Computed values

We ran r2SCAN on r2SCAN+rVV10 geometries on a C atom (in C4H10Ga; bonded to 3 H and C; 1.4 Å above the adsorbate-free surface's top heavy atom) of the adsorbed product of the step O-H* + GaEt3 → O-GaEt2* + C2H6 on hydroxylated monoclinic HfO2(-111), with 2.3 terminal OH and 2.3 bridging OH per nm² (coverage 0.76 per nm²) (remark: the product may have lower forms) and found that its initial-state Bader charge of C (no core hole) is 0.06 e, its net Bader charge of the core-ionized carbon atom, core-hole charge included is -1.05 e and its extra electrons in the adsorbate's Bader volumes with the core hole relative to the ground state (overestimate of charge transfer) is 0.12. We ran r2SCAN on r2SCAN+rVV10 geometries on a C atom (bonded to 3 H and N; 5.4 Å above the adsorbate-free surface's top heavy atom; one of 4 alike) of intact adsorbed HfCp(NMe2)3 on hydroxylated anatase TiO2(001), with 4.7 terminal OH per nm² (coverage 0.78 per nm²) (remark: the real surface's full reconstruction is left out; at best metastable, as a reacted form is lower) and found that its initial-state Bader charge of C (no core hole) is 0.38 e, its net Bader charge of the core-ionized carbon atom, core-hole charge included is -0.75 e, its extra electrons in the adsorbate's Bader volumes with the core hole relative to the ground state (overestimate of charge transfer) is 0.11 and its range of initial-state C 1s core-level shifts among like atoms (max − min) is 0.27 eV. When a C atom (in a molecule with no bond to the surface; bonded to O and 3 C; C-O 1.42 Å, C-C 1.53 Å) of intact adsorbed Hf(OtBu)4 on β-Si3N4(0001) (6.0 NH2/nm², 6.0 NH/nm²) (adsorbed at a surface density of 0.67 × 10¹⁴ per cm²) is calculated with r2SCAN on r2SCAN+rVV10 geometries, the initial-state Bader charge of C (no core hole) is 0.57 e, the net Bader charge of the core-ionized carbon atom, core-hole charge included is -0.52 e and the extra electrons in the adsorbate's Bader volumes with the core hole relative to the ground state (overestimate of charge transfer) is 0.05.